{"formula": "tetragonal CaB2C2", "sg": "I4/mcm, no. 140", "case": "vanadium dopant on a Ca site", "xc": "r2SCAN with HSE06 band edges", "(1+/0) charge transition level above the VBM [eV]": 0.46, "(1+/0) charge transition level below the CBM [eV]": 0.54}
{"formula": "LuxTb1−xVO4 (x = 0.5)", "sg": "I41/amd, no. 141", "case": "random solid solution", "xc": "r2SCAN", "average first-neighbour Lu–O interatomic distance [Å]": 2.34, "average first-neighbour Tb–O interatomic distance [Å]": 2.37}
{"formula": "tetragonal CsRb2CdH5", "sg": "I4/mcm, no. 140", "case": "missing H atom (v_{H}), site 4c at 0 0 0, in equilibrium with the phases into which the crystal would decompose", "xc": "r2SCAN with HSE06 band edges", "remark": "further charges may be stable", "E_form (E_F at midgap) [eV]": 0.04}
{"formula": "rhombohedral Ca2Pd3Al", "sg": "R-3m, no. 166", "case": "(0001) facet, terminated by a half layer of Al over Ca", "xc": "r2SCAN", "workfunction [eV]": 2.79}
{"formula": "defect chalcopyrite ZnGa2S4", "sg": "I-4, no. 82", "case": "missing Ga atom (v_{Ga}), site 2b at 0 0 0.5", "xc": "r2SCAN with HSE06 band edges", "remark": "further charges may be stable", "ZPL energy for hole capture by the 0 charge state [eV]": 1.85, "lattice reorganization energy λ (h⁺ capture, initial q = 0) [eV]": 1.60}
{"formula": "C2H8Br3CuNO", "sg": "P-1", "case": "(011) surface, ending in Cu over OH", "xc": "r2SCAN+rVV10", "outward displacement of the outermost Cu atoms relative to the slab centre [Å]": -1.05}
{"formula": "orthorhombic WOF3", "sg": "P212121, no. 19", "case": "(001) facet, terminated by a half layer of F over W", "xc": "r2SCAN+U", "E − E_VBM of occupied surface states [eV]": 0.33, "average surface stress (f_xx + f_yy)/2 (positive in tension) [N/m]": -0.6}
{"formula": "Ti3W", "sg": "Fm-3m", "case": "dilute Sn solute", "xc": "r2SCAN", "remark": "it replaces W", "enthalpy of solution at saturation [eV]": -0.71, "solute misfit volume [Å³ per solute atom]": 9.4}